Calculated properties

* GaAs, Zn migration by the interstitial mechanism, zinc-blende, charge +2: HSE E$_{m}$ (3D) 0.47 eV
* GeO$_{2}$ [P4$_{2}$/mnm, No. 136], Sb diffusing interstitially, rutile, triply positive: HSE E$_{m}$ (3D) 2.73 eV
* GaP, Ru diffusing interstitially, zinc-blende, net charge 0, unpaired electrons: 2: RPA+ on HSE06's orbitals E$_{m}$ (3D) 0.93 eV
* BN, Ru diffusing interstitially, zinc-blende, singly positive, unpaired electrons: 1: RPA+ on HSE06's orbitals (remark: this method missed its lab check) E$_{m}$ (3D) 2.12 eV
* Zn$_{4}$Te$_{3}$Se [P$\bar{4}$3m, No. 215], Se diffusing interstitially, path: the easiest: HSE06 on a learned potential's paths migration energy barrier 0.80 eV
* Al$_{2}$O$_{3}$, Co diffusing interstitially, corundum, singly positive, unpaired electrons: 2: r²SCAN (remark: this method missed its lab check) (0 0 1) in-plane migration barrier 3.02 eV
* SiC, Fe migration by the interstitial mechanism, 3C, charge 0, unpaired electrons: 2: RPA+ on HSE06's orbitals (remark: this method missed its lab check) E$_{m}$ (3D) 2.86 eV
* In$_{2}$O$_{3}$, Ag diffusing interstitially, bixbyite, singly positive: r²SCAN (remark: this method missed its lab check) E$_{m}$ (3D) 1.25 eV